Calculated properties

At the PBEsol level, Fe3Co3Pt (space group I4mm) shows a density of states within about 0.4 eV of the Fermi level of 1.069 states/eV per atom and a spin polarisation near the Fermi level of -57.44 %.

At the MS1 level, Cs2BaCd2Se4 (space group C2/m) shows a theoretical widest gap near the Fermi level of 2.006 eV and a theoretical gap between filled and empty levels of 2.006 eV.

According to LDA, the (010) surface of CsInBr3 (space group P-1) (7.5 Å film) has an ionization energy of 5.88 eV.

According to rVV10, Ta incorporated on the Pt sublattice (Ta_Pt) in 1T-platinum diselenide (space group P-3m1) (1 in 18) has a substitution energy of -0.15 eV.

At the v2-sregTM level, PdAu2Sn3 (space group R-3c) shows a density of states within about 0.4 eV of the Fermi level of 0.369 states/eV per atom.

At the r2SCAN level, CdPbTa2O7 (space group Imma) shows an energy of formation of -2.54 eV/atom.

According to r²SCAN+rVV10, GaAl3N2P2(11-20) (space group P3m1) (5.2 Å film) has a surface energy of 0.97 J/m2.

According to MACE-MPA-0+D3(BJ) (machine-learned potential), AgCdGaTe3 (space group Cm) has an energy of formation of -0.25 eV/atom.

According to HSE03, the (100) surface of Fe2Pd8Sb (space group C2/m) (6.7 Å film) has a work function of 4.33 eV.

At the BEEF-vdW level, As4Se3SBr4 (space group Cm) shows an energy of formation of -0.37 eV/atom.

At the r2SCAN level, AgCdAlTe3(010) (space group Cm) (4.4 Å film) shows a surface energy of 0.24 J/m2.

At the PET-OMat-S (machine-learned potential) level, Nb4CrSi3(101) (space group I4/mcm) (4.4 Å film) shows a surface energy of 2.17 J/m2.

At the PBEsol+DMFT level, a (100) thin film of potassium manganese trifluoride (about 9 Å thick, with H for the outermost F) shows a largest lasting moment of a d shell in the paramagnet of 4.915 μB and a largest instantaneous moment of a d shell of 4.923 μB.

At the r2SCAN level, Pd4SiP (space group Fddd) shows a density of states within about 0.4 eV of the Fermi level of 0.534 states/eV per atom.

At the HSE06 level, a neutral interstitial H atom (H_i) in Heusler ZrAu2In (space group Fm-3m) (32-atom cell, from the pure elements) (remark: doubtful: it includes the strain energy of another functional's geometry) shows a defect formation energy of 1.19 eV.

At the HSE06 level, Hg incorporated on the Ag sublattice (Hg_Ag) (site 4 of 6) in AuAg3In2 (space group P3m1) (1 in 24) shows a substitution energy of 0.01 eV.

According to r2SCAN, S substituting for P (site 3 of 3) in Ga7AlP3As5 (space group Cm) (1 in 6) has a lattice constant a of 13.10 Å, a lattice constant b of 3.982 Å, a lattice constant c of 13.69 Å, a mean distance from the doped site to its 4 nearest neighbours of 2.462 Å and a change in volume per atom of 0.765 %.

According to r²SCAN+rVV10, a sheet of SnS (space group Cmc21) (1 layer) has a mean distance to the nearest neighbour of 2.569 Å, a height between the outermost atoms of 2.961 Å, a lattice constant a of 3.963 Å and a lattice constant b of 4.341 Å.

At the r2SCAN level, the (101) surface of Mg2NbPd3 (space group P4/mmm) (14.1 Å film) shows a mean distance to the nearest neighbour of 2.694 Å, a distance between the film's outermost nuclei of 13.31 Å and a shortest distance between two atoms of 2.644 Å.

According to r²SCAN+D3(BJ), Ba4As2S (space group Fd-3m) has a hole mass (harmonic mean over directions) of 1.599 m_e.

According to SCAN+rVV10, LaPdHg(10-10) (space group P-62m) (6.7 Å film) (remark: doubtful) has a density of states within about 0.2 eV of the Fermi level of 0.657 states/eV per atom.

According to sX-LDA, Zn3SnSi2O9 (space group C2) (remark: doubtful: it includes the strain energy of another functional's geometry) has an energy of mixing from ZnSiO3 and ZnSnO3 in the Amm2 structure of -6.951 meV/atom.

At the HSE06 level, YRu4Sn6(001) (space group I-42m) (4.9 Å film) shows a work function of 4.60 eV.

At the EAM (force field) level, TiAl2Cu2 (space group R-3m) shows a volume of 15.2 Å³/atom.